DFT results

h-BN, B_N–N_B, at the measured lattice, charge +1, spin 1/2, about Cs symmetry, nucleus: B with 3 N at 1.39 to 1.55 Å, 2.45 Å from the atom with the most spin by HSE06 (remark: in a test radical the isotropic part was over 25% off the all-electron value) => ¹¹B Fermi contact term A_iso -9.42 MHz, ¹¹B anisotropic hyperfine constant b (A∥ = a + 2b) -1.38 MHz